Computed values

* Na (space group P63/mmc): PBE (remark: doubtful) mean carrier speed at the Fermi energy 10.66 10⁵ m/s
* epsilon-TiH2: PBEsol (remark: doubtful) mean carrier speed at the Fermi energy 2.405 10⁵ m/s
* omega-phase Ti: PBEsol mean carrier speed at the Fermi energy 2.354 10⁵ m/s
* B2 WMo (space group Pm-3m): PBEsol (remark: doubtful) mean carrier speed at the Fermi energy 5.728 10⁵ m/s
* CPb3 (space group P-4m2): SCAN (remark: doubtful) mean carrier speed at the Fermi energy 5.899 10⁵ m/s
* ω-Nb (space group P6/mmm): rev-vdW-DF2 mean carrier speed at the Fermi energy 4.511 10⁵ m/s
* FePt2Ni (space group P4/mmm): PBEsol mean carrier speed at the Fermi energy 3.488 10⁵ m/s, spin polarization around the Fermi energy -53.64 %, maximum atom-resolved spin moment 3.100 μB
* SrPd (space group Cmcm): PBE (remark: doubtful) mean carrier speed at the Fermi energy 3.204 10⁵ m/s
* NiAg (space group R-3m): PBEsol mean carrier speed at the Fermi energy 3.055 10⁵ m/s, maximum atom-resolved spin moment 0.354 μB
* face-centered cubic Cd: LDA (remark: doubtful) mean carrier speed at the Fermi energy 13.45 10⁵ m/s
* CdSb (space group P4/mmm): LDA (remark: doubtful) mean carrier speed at the Fermi energy 10.17 10⁵ m/s
* GaBNSb (space group P3m1): rev-vdW-DF2 (remark: doubtful) mean carrier speed at the Fermi energy 8.482 10⁵ m/s
* Ti2CuAl (space group Pmmm): revPBE (remark: doubtful) mean carrier speed at the Fermi energy 3.030 10⁵ m/s
* L12 Fe3Ni: RPBE (remark: doubtful) mean carrier speed at the Fermi energy 2.631 10⁵ m/s
* NiAl3 (space group R-3m), under biaxial strain of +1.5% in the (0001) plane: rSCAN (remark: doubtful) mean carrier speed at the Fermi energy 6.644 10⁵ m/s
* AuSn2 (space group Fm-3m): r2SCAN (remark: doubtful) mean carrier speed at the Fermi energy 10.07 10⁵ m/s